compound & space group & theory & bulk modulus K [GPa] \\
\hline
Mn$_3$GaC & #221 & r²SCAN & 115 \\
K$_6$SeS$_2$ & #71 & r²SCAN & 19 \\
CdInAsS & #160 & r2SCAN+rVV10 & 61 \\
AcHf$_2$N$_3$ & #164 & r²SCAN & 190 \\
Co$_4$GeSi$_7$ & #227 & r²SCAN & 191 \\
La$_8$Bi$_7$IO$_{32}$ & #1 & r²SCAN & 115 \\
AuGa3As2Te2 & P-4m2 & r²SCAN & 59 \\
CaCoRuSi$_2$ & #67 & r²SCAN & 119 \\
SrCN$_2$ & #205 & r2SCAN+rVV10 & 61 \\
Ba$_2$Ca$_2$Ni$_{13}$ & #166 & r²SCAN & 30 \\
Co$_2$SiB$_2$ & #65 & r²SCAN & 273 \\
NiV$_2$O$_6$ & #26 & r2SCAN+U & 72 \\
Ta$_5$WSb$_2$ & #123 & r²SCAN & 195 \\
PbPtTeO$_6$ & #163 & r²SCAN & 111 \\
Zn2GeTe4 & P-3m1 & r2SCAN+rVV10 & 28 \\
Y$_2$NiN & #63 & r²SCAN & 114 \\